Mg4B4O [P-3m1, #164], spin-orbit: if heavy
functional: anisotropic Eliashberg theory in r2SCAN
anisotropic Eliashberg Tc with the r2SCAN functional (incl. SOC correction, if any): 38.6 K

TlPb [P63/mmc, #194]
functional: r2SCAN meta-GGA
net magnetization: 0.00 Bohr magnetons per atom

Si2Te3 [C2/m, #12]
functional: r2SCAN meta-GGA
formation energy from the elements: -0.10 eV/atom
measured: Si2Te3 (P-31c): formation enthalpy -18.3 kcal/mol (mass spectrometry of vapour)

Se8S [P2/c, #13]
functional: HSE06 hybrid DFT
computed Eg: 1.56 eV